DFT results

Ag8In3Au (R3m) | SG4 | volume per atom: 19.0 A^3/atom
B2PAs (I-42d), +0.8% uniaxial strain along [001] | GFN1-xTB (tight binding) | electron effective mass: 0.40 m_e
Au2InSb (P-1) | PET-OMat-S (machine-learned potential) | volume per atom: 22.8 A^3/atom
CaCoNiGe2 (P4_2/mmc) | MACE-MPA-0 (machine-learned potential) | volume per atom: 16.5 A^3/atom
MnCu2 (Cmcm) | DFT-PBEsol | volume per atom: 12.1 A^3/atom
C6H6N4O2 (P-1), +1% biaxial strain in the (100) plane | rVV10 (remark: doubtful) | electron effective mass: 2.54 m_e
HfZrTaS6, two-dimensional (2D) nanosheet, +1.2% biaxial strain in its plane | AM05 | calculated electronic band gap: 0.00 eV
pyrite-type GeN2, -2% uniaxial strain along [111] | evGW@r2SCAN | energy at which optical absorption first reaches 10 per micrometre: 5.467 eV | optical reflectance for 589 nm light: 16.98 % | refractive index at 589 nm: 2.401 | absorption index k at 589 nm: 0.000 | refractive index at 193 nm: 2.929 | absorption index k at 193 nm: 0.385